DFT results

formula	system	functional	bond length from Ta to Cl [Å]	bond length from Ta to oxo [Å]	shortest bond length from Ta to hydroxide [Å]	longest bond length from Ta to hydroxide [Å]	bond length from Ta to water [Å]
[TaOCl(OH)3(H2O)]⁻(aq)	singlet state, distorted octahedral geometry	B3LYP-D4/C-PCM with no outer waters	2.754	1.773	1.964	1.990	2.288